When Fe6CoPt2Ru [P4mm] is calculated with SevenNet-0 (machine-learned potential), the elastic stiffness constant C44 is 89.18 GPa, the Poisson's ratio (Voigt–Reuss–Hill average) is 0.369, the speed of sound (longitudinal, polycrystalline) is 4.678 km/s, the transverse acoustic velocity vT in polycrystalline form is 2.134 km/s and the Debye temperature (elastic) is 306.0 K.